Task: estimate the r²SCAN ΔSCF on r²SCAN+rVV10 geometries result for a surface Rh atom (bonded to 9 Rh, and to I and Ti of the adsorbate; 0.1 Å above the adsorbate-free surface's top heavy atom; one of 4 alike) beside intact adsorbed TiI4 on bare Rh(111) (coverage 1.01 per nm²) (remark: its lab check passed, but had no case like this; partly dissociated, with a bond stretched by over 18%; at best metastable, as a reacted form is lower).
Answer: binding energy of the Rh 3d5/2 photoemission line (zero at the Fermi level, calibrated using one measured line) 306.89 eV, Rh 3d5/2 BE shift from the substrate signal -0.33 eV, initial-state component of the Rh 3d5/2 binding energy shift with respect to the substrate line -0.46 eV and screening component of the substrate-referenced rhodium 3d5/2 binding-energy shift 0.13 eV